With optB88-vdW, we obtain for hafnium zirconium molybdenum oxide (HfZrMo4O16) (space group C2/m, #12) (remark: doubtful: it includes the strain energy of another functional's geometry) a mixing enthalpy with respect to C2/m ZrMo2O8 and C2/m HfMo2O8 of 0.031 meV atom⁻¹.